| crystal | case | functional | remark | result |
|---|---|---|---|---|
| organosilicate glass (SiCOH) with CH3/Si = 2/3 (Si27C18O45H54 model) | reaction Si-CH3 + NH3 → Si-NH2 + CH4 of one molecule with one Si-CH3 bond, transition state of attack on Si (linked to 3 O, 1 C) with C leaving (linked to 3 H, 1 Si, at 109°/111°/113° to the bond), for one representative linkage of 1.84 Å | r²SCAN+rVV10 | the glass is a bond-switching model | atoms-in-molecules (AIM) charge on the Si undergoing attack 3.19 e; q_Bader(leaving C) -0.51 e; Bader charge of the nitrogen from the molecule -1.49 e; Bader charge of the transferred hydrogen 0.36 e |
| a-SiCN:H with 39 at.% H (modeled as Si36N22C28H54) | reaction Si-C + CH3OH → Si-OCH3 + H-C of one molecule with one Si-C bond, at one 1.89 Å bond picked for a low product, with the attacked Si bonded to 1 H, 1 N and 2 C, and the leaving C to 1 H and 3 Si at angles of 90°, 110° and 146° to the bond, with the molecule beside it, before it reacts | r²SCAN+rVV10 | the glass is a bond-switching model | atoms-in-molecules (AIM) charge on the Si undergoing attack 2.84 e; q_Bader(leaving C) -2.11 e; Bader charge of the oxygen from the molecule -1.18 e; Bader charge of the transferred hydrogen 0.60 e |
| hydrogenated amorphous SiC with 42 atomic percent hydrogen (simulated as Si40C44H60) | reaction Si-C + H2 → Si-H + H-C of one molecule with one Si-C bond, at one 2.1 Å bond picked for a low product, with the attacked Si bonded to 4 C, and the leaving C to 4 Si at angles of 98°, 109° and 128° to the bond, at the transition state | r²SCAN+rVV10 | the glass is a bond-switching model; other bonds change too | atoms-in-molecules (AIM) charge on the Si undergoing attack 2.58 e; q_Bader(leaving C) -2.48 e; net Bader charge on the reacting molecule's attacking H -0.34 e; Bader charge of the transferred hydrogen 0.05 e |
| SiN:H (amorphous, H content 20 at.%, model Si44N62H26) | reaction Si-H + H2O → Si-OH + H2 of one molecule with one Si-H bond, at one 1.49 Å bond picked for a low transition state, with the attacked Si bonded to 1 H and 3 N, and the leaving H to 1 Si, with the molecule beside it, before it reacts | r²SCAN+rVV10 | the glass is a bond-switching model | atoms-in-molecules (AIM) charge on the Si undergoing attack 2.99 e; q_Bader(leaving H) -0.68 e; Bader charge of the oxygen from the molecule -1.30 e; Bader charge of the transferred hydrogen 0.61 e |